Within RPBE at r2SCAN's lattice, the C-N pair (C_i–N_i) in diamond cubic silicon (space group Fd-3m) (charge 0, Cs symmetry, local vibrational mode: the 2nd highest of 6, shared by the defect's N and C) is found to have a harmonic wavenumber (64-site cell, one k-point) of 988 cm-1. Within HSE06 at r2SCAN's lattice, the Mg-Mg pair (Mg_Si–Mg_Si) in 4H-silicon carbide (space group P63mc) (4H polytype, charge -1, C1 but nearly Cs symmetry, local vibrational mode: the 3rd highest of 3, mostly of atoms other than the defect's Mg, in a phonon gap) (remark: its lab check passed, but had no case like this; the ground state's spin is unsure) is found to have a harmonic wavenumber of 639 cm-1. The band of the torsion of OH bonded to Si (mixed with the Si-O stretch of OH bonded to Hf and Si; one mode per cell) at the reacting site before the step Hf-O-H* + SiH3(NiPr2) → Hf-O-SiH3* + HNiPr2 (earlier: HfCl4 binds at O-H and loses Cl as HCl, then H2O replaces the grafted group's Cl with OH, releasing HCl (three times)) on α-cristobalite SiO2(101) surface with 4.9 single silanol groups per nm² (1.6 nm² cell) was studied in rev-vdW-DF2 (remark: such values missed their lab check in r2SCAN+rVV10), where its harmonic wavenumber equals 814 cm-1. Within RPBE at r2SCAN's lattice, P on Si's site in beta-Si3N4 (space group P63/m) (charge -1, Cs symmetry, local vibrational mode: the only one found about its light atoms, mostly of atoms other than the defect's P, in a phonon gap) (remark: its lab check passed, but had no case like this; further local modes may be missing; may lie within the host's longitudinal optical band) is found to have a harmonic wavenumber of 765 cm-1. The C-Ga pair (C_O–Ga_Al) in corundum (alumina) (charge -2, C1 symmetry, local vibrational mode: the 2nd highest of 2) was studied in r²SCAN (remark: its lab check passed, but had no case like this; the structure may be metastable in r2SCAN; may lie within the host's longitudinal optical band), where its harmonic wavenumber equals 912 cm-1 and its harmonic wavenumber (¹³C in place of ¹²C at the defect's C) equals 888 cm-1. The band of the bend of OH bonded to two Hf (the 2nd highest in wavenumber of 5 such; 2 modes per cell) at the reacting site after the step (O)2HfCl2* + H2O → (O)2HfCl(OH)* + HCl (earlier: HfCl4 binds at O-H and loses Cl as HCl, then the grafted group loses Cl as HCl to another O-H) on hydroxylated monoclinic HfO2(-111) with terminal and bridging OH densities of 2.3 and 2.3 nm⁻² respectively (1.3 nm² cell) was studied in r2SCAN+rVV10 (remark: such values missed their lab check in r2SCAN+rVV10; the product may have lower forms), where its harmonic wavenumber (intensity-weighted mean) equals 928 cm-1 and its harmonic wavenumber with D in place of H equals 674 cm-1.